Computed values

Q: What does AM05 give for IrNiIn4 (P4/mmm)?
A: The density of states within about 0.2 eV of the Fermi level is 0.467 states/eV per atom.

Q: What does PBEsol give for GeSi5C5Sn (P3m1) (at 5 gigapascals)?
A: The density of states within about 0.4 eV of the Fermi level is 0.127 states/eV per atom.

Q: What does r2SCAN give for CsKSb2STe2Se (P1)?
A: The computed band gap is 1.46 eV.

Q: What does BEEF-vdW give for VSe2 (P6_3mc) (at the lattice parameters of VS2) (remark: doubtful: it relaxed to a cell whose proportions differ from the given one's by over 8%)?
A: The density of states within about 0.2 eV of the Fermi level is 0.792 states/eV per atom.